With HSE06, we obtain for an O vacancy near the interface of SiO2 on Si3N4 (0.2 Å into the amorphous SiO2 from interface 2, at a site bonded to 2 Si) (remark: one site in one model; one charge is only metastable; the defect moves or rebonds away from this site; this method missed its lab check; includes rebonding) an E − EV of amorphous Si3N4 for the vertical +1 → 0 transition of 2.85 eV, an ionic relaxation energy in charge state 0 after a vertical transition from charge state +1 of 2.95 eV and a ΔQ (+1/0) of 10.2 amu^½ Å. With rev-vdW-DF2, we obtain for the reaction Al(acac)(CH3)2* → Al(CH3)2* + acac* on Ru(0001) (acac: acetylacetonate) (remark: this method missed its lab check; a pose with a barely broken bond is lower; only an estimate, as no saddle converged; further bonds break past the saddle) an activation energy from the adsorbed reactant of 1.05 eV. Calculations on the aqueous-phase Si-Si bond-breaking reaction of HF2⁻ with the SiF-Si dimer of a nine-atom Si(100) cage saturated with hydrogen (a cluster model of silicon) (extra explicit waters: 3, etchant: 1 M, mechanism: associative) with r2SCAN-D4/SMD//B3LYP-D4 (remark: this method missed its lab check; the change with temperature is unreliable) yield a log10 of the Eyring rate constant per bond (s⁻¹) at 80 °C and 1 M etchant of 4.4. With HSE06 (partly with r2SCAN force constants) + T-matrix and Boltzmann transport, we obtain for the As vacancy in zincblende GaAs in F-43m (net charge +3 per defect, number density 1 x 10^20/cm^3, scattering by free charge carriers excluded) (remark: the same calculation in r2SCAN missed its lab check on dopants that give free carriers; the defect's scattering is probably a little low; a lower structure may have been missed; this charge state may not be the stable one) a lattice thermal conductivity reduction at room temperature of 64 % and an increase in thermal resistivity at room temperature of 38 m K/kW. With r2SCAN, we obtain for F on O's site in amorphous In-Ga oxide (In:Ga = 1:5) (charge +1, as a fluoride ion, with F bonded to Ga at 1.98 Å, In at 2.18 Å) (remark: a learned potential made the glass) an ω_max of the defect (harmonic, host fixed) of 415 cm-1 and a q_Bader of that F of -0.80 e. Calculations on the gas-phase reaction e + IrOF → IrO + F⁺ + 2e with CCSD(T)//ωB97X-D3(BJ) (remark: not checked against measurements; some of this molecule's thresholds have a large triples correction; a ground state's spin is unsure) yield a thermodynamic energy threshold E_thr at 0 K of 22.84 eV. Calculations on the formation of CH3Cl and SiF(OH)3 from HF and Si(OH)3(CH2Cl) in aqueous solution (pure water as a continuum only, non-dissociated solutes at 1 mol/L) with PBE0-D3(BJ)/SMD//B3LYP-D4 (remark: checked against only a few measurements; the continuum hydrates HF too weakly) yield a reaction free energy at 25 °C of -140.0 kJ/mol. With HSE06, we obtain for free-standing monolayer 1T-HfS2 a calculated Eg of 2.18 eV.